Calculated properties

## Ta2VC3 (P-3m1), (10-12) surface
r2SCAN results
surface energy: 1.54 J/m²